monoclinic Ba2CaAg2CuF14 (space group C2/c) / r2SCAN+U / minimum copper–fluorine bond distance d_min: 1.88 angstrom / minimum silver–fluorine bond distance d_min: 2.05 angstrom / minimum calcium–fluorine bond distance d_min: 2.29 angstrom / minimum barium–fluorine bond distance d_min: 2.61 angstrom
orthorhombic FeNiRhPd (space group Pmmm) / r2SCAN / total magnetic moment per atom: 1.35 μB/atom
cubic TaCrMn4 (space group F-43m) / r2SCAN / density of electronic states at εF: 0.63 per eV per atom
Mo3NiRh4 (space group I4/mmm) / r2SCAN / N_4d(EF) of Mo in states/(eV·Mo atom): 0.74 / N_3d(EF) of Ni in states/(eV·Ni atom): 1.01 / N_4d(EF) of Rh in states/(eV·Rh atom): 0.51
VIr3 (space group P63/mmc) / r2SCAN (remark: metallic, and in good metals electrons carry most of the heat) / Wiedemann–Franz electronic thermal conductivity at room temperature: 61 W/mK / ratio of bulk to shear moduli (K/G): 1.72 / longitudinal acoustic velocity: 5.73 km/s / shear-wave speed cs: 3.28 km/s / mean acoustic wave velocity: 3.65 km/s / Debye temperature θD: 453 K / minimum lattice thermal conductivity κ_min: 1.2 W/mK
rhombohedral Li4Tb3ErTe8 (space group R-3m) / r2SCAN+rVV10 / average volume per atom: 28.3 Å^3/atom
tetragonal ScRh2Ge2 (space group I4/mmm) / r2SCAN / N_3d(EF) of Sc in states/(eV·Sc atom): 0.93 / N_4d(EF) of Rh in states/(eV·Rh atom): 0.41 / N_4s(EF) of Ge in states/(eV·Ge atom): 0.023 / N_4p(EF) of Ge in states/(eV·Ge atom): 0.22
TlHCO2 (space group Pnna) / HSE06 / theoretical VBM–CBM gap: 4.41 eV
Mg3Rh2IrIn3 (space group P-62m) / r2SCAN / minimum magnesium–iridium bond distance d_min: 2.64 angstrom / minimum magnesium–rhodium bond distance d_min: 2.76 angstrom / minimum rhodium–indium bond distance d_min: 2.85 angstrom
CoGaRhO4 (space group P4122) / r2SCAN+U / ⟨q_Bader⟩(Co): 1.38 e / ⟨q_Bader⟩(Ga): 1.98 e / ⟨q_Bader⟩(Rh): 1.34 e / ⟨q_Bader⟩(O): -1.17 e
Li2CrVO4 (space group C2/m) / HSE06 / theoretical Eg^dir: 3.09 eV
monoclinic Am2O2(SO4) (space group C2/c) / r2SCAN / density of states at the Fermi level with spin-orbit coupling: 0.21 per eV per atom
CaGa2Al4 (space group Cmmm) / r2SCAN / ⟨V_Bader⟩(Ca): 14.5 Å^3 / ⟨V_Bader⟩(Ga): 28.2 Å^3 / ⟨V_Bader⟩(Al): 15.1 Å^3
triclinic MgV4O8F4 (space group P1) / r2SCAN+U / me*[100]: 1.1 m₀
cubic Ra2CePtO6 (space group Fm-3m) / r2SCAN / ⟨q_Bader⟩(Ra): 1.62 e / ⟨q_Bader⟩(Ce): 2.26 e / ⟨q_Bader⟩(Pt): 1.60 e / ⟨q_Bader⟩(O): -1.18 e
triclinic C14H15FN4O4 (space group P-1) / r2SCAN+rVV10 shifted to the HSE06 gap / long-wavelength index of refraction: 1.73 / high-frequency dielectric constant: 2.98 / real refractive index (589 nm): 1.76 / double refraction at long wavelengths: 0.359 / birefringence value (Δn) at λ = 589 nm: 0.403 / V-number: 26
Y3IrPtIn3 (space group P-6) / r2SCAN / density of electronic states at εF: 0.54 per eV per atom
tetragonal La4Pt2Au (space group I4_1/amd) / r2SCAN / ⟨q_Bader⟩(La): 1.40 e / ⟨q_Bader⟩(Pt): -1.83 e / ⟨q_Bader⟩(Au): -1.93 e
Sr3Ni4Ir2 (space group C2/m) / r2SCAN / resistivity–mean free path product along the worst axis: 192 ×10⁻¹⁶ Ω m²
Yb2Ni3B6 (space group Cmmm) / r2SCAN / total magnetic moment per atom: 0.00 μB/atom
monoclinic SrPb2Br6·5H2O (space group C2/c) / r2SCAN shifted to the HSE06 gap + spin-orbit coupling / photon energy hν at the 1 per micron onset of direct absorption: 3.79 eV / theoretical offset of the absorption onset above the band gap: 0.09 eV / photon energy hν at the 10 per micron onset of direct absorption: 3.89 eV / α at 589 nm (direct transitions only): 0.00 per μm / maximum theoretical PV efficiency for a 0.5-micrometer-thick absorber (direct absorption only): 0.3 %
orthorhombic YHfZn4 (space group Pmmm) / r2SCAN / volume-normalised absorption cross-section of a small spherical particle in water over 400–700 nm: 21 μm²/μm³ / volume-normalised absorption cross-section of a small spherical particle in water over 700–1350 nm: 6.7 μm²/μm³
triclinic Na2BaCuF8 (space group P-1) / HSE06 / theoretical VBM–CBM gap: 3.57 eV
monoclinic TlCoPuCl6 (space group Cc) / r2SCAN+U / average volume per atom: 30.8 Å^3/atom
L21 Co2ZnGe / r2SCAN / 11 component of the elastic stiffness tensor in Voigt notation: 263 GPa / 12 component of the elastic stiffness tensor in Voigt notation: 149 GPa / 44 component of the elastic stiffness tensor in Voigt notation: 109 GPa
orthorhombic LaGeF (space group Cmcm) / r2SCAN / L* value: 70 / a*: -3 / color parameter b*: 8 / CIELAB chroma C*: 9
ZnIn2S4 (space group P63mc) / r2SCAN+rVV10 / K0: 52 GPa
tetragonal SrPt4Si4 (space group I4/m) / r2SCAN / N_4d(EF) of Sr in states/(eV·Sr atom): 0.45 / N_5d(EF) of Pt in states/(eV·Pt atom): 0.074 / N_3p(EF) of Si in states/(eV·Si atom): 0.14
PbB4O7 (space group Pmn21) / r2SCAN / electron mass parallel to the c-axis: 0.64 m₀ / me*[100]: 0.67 m₀ / electron effective mass me* along the b direction: 0.68 m₀
Na2Cu2TiTe4 (space group C2/m) / r2SCAN+rVV10 / total magnetic moment per atom: 0.00 μB/atom
triclinic C17H18N4S (space group P-1) / r2SCAN+rVV10 / ⟨V_Bader⟩(C): 10.4 Å^3 / ⟨V_Bader⟩(H): 6.2 Å^3 / ⟨V_Bader⟩(N): 12.3 Å^3 / ⟨V_Bader⟩(S): 32.2 Å^3
tetragonal KLiMnI4 (space group I-4) / r2SCAN+U+rVV10 / EFG Vzz (K): 0.58 ×10²¹ V/m² / (Vxx − Vyy)/Vzz at the K site: 0.00 / abs(CQ) for K: 0.851 MHz / highest nuclear quadrupole resonance frequency of potassium: 0.425 MHz / EFG Vzz (Li): 0.032 ×10²¹ V/m² / (Vxx − Vyy)/Vzz at the Li site: 0.00